First-principles data

At the rSCAN level, anatase-type zirconium dioxide (I4₁/amd) shows a computed bandgap of 4.53 eV. Measurements on ZrO2 (phase not stated) find a band gap of 5.8 eV (gate oxide). At the HSEsol level, ScSbSe₂Te (R3m) (+2.25% uniaxial strain along [1-100]) shows a computed bandgap of 0.69 eV.